Li3TlCl6 in R3 | DFT (r2SCAN) | E$_{form}$ -1.58 eV/atom